Calculated properties

| crystal | space group | theory | result |
|---|---|---|---|
| RbTaCl6 | R-3m | r²SCAN+rVV10 shifted to the HSE06 gap | absorption threshold for vertical transitions at α = 1 μm⁻¹ 3.91 eV; calculated absorption threshold measured from the band-gap energy 0.34 eV; absorption threshold for vertical transitions at α = 10 μm⁻¹ 4.22 eV; direct contribution to the absorption coefficient at 589 nm 0.00 per μm; ideal solar cell efficiency for a 0.5 μm thick absorber with direct absorption only 0.1 % |
| Sn2Pt5Rh | Pbam | r2SCAN | E_f -0.4 eV atom⁻¹ |
| Sc4FeCu3 | P4/mmm | r2SCAN | scandium 3d occupation number per atom 2.0; mean energy of the filled scandium 3d states measured from the Fermi level -1.77 eV; iron 3d occupation number per atom 6.8; mean energy of the filled iron 3d states measured from the Fermi level -1.94 eV; copper 3d occupation number per atom 9.7; mean energy of the filled copper 3d states measured from the Fermi level -3.35 eV |
| Au4Mg5Ge | P4/mmm | r2SCAN | average atomic basin volume of magnesium from Bader analysis 5.8 Å3; average atomic basin volume of gold from Bader analysis 29.7 Å3; average atomic basin volume of germanium from Bader analysis 30.2 Å3 |
| C10H10FN2O2V | C2/c | HSE06 | calculated Eg^dir 4.90 eV; calculated band-gap energy (incl. SOC) 4.87 eV |
| Cu3Pt4Mn2 | C2/m | r2SCAN | largest on-site spin moment (sphere-integrated) 3.98 Bohr magnetons |
| CaCo2O10P2 | Fddd | r²SCAN+U | nearest-neighbour bond length d(P–O) 1.53 Å; nearest-neighbour bond length d(Co–O) 1.78 Å; nearest-neighbour bond length d(Ca–O) 2.37 Å |
| CuLa2Se | Cmcm | r²SCAN+rVV10 | maximum ρλ over the transport axes 41.0 ×10⁻¹⁶ Ω m² |